We ran PBEsol + transition-state theory with r²SCAN vibrations on ZrSi2 (zirconium disilicide) (No. 63) (Si-rich by 0.2 at.%) (remark: the same calculation in r2SCAN missed its lab check on diffusion in compounds; a lower path may exist) and found that its Arrhenius activation energy at 300 °C of the net-transport (not tracer) diffusivity of Si (along a) is 3.06 eV, its log10 of the net-transport (not tracer) diffusivity of Si in cm²/s at 100 °C (along a) is -40.8, its log10 of the net-transport (not tracer) diffusivity of Si in cm²/s at 300 °C (along a) is -26.4 and its log10 of the net-transport (not tracer) diffusivity of Si in cm²/s at 400 °C (along a) is -22.4.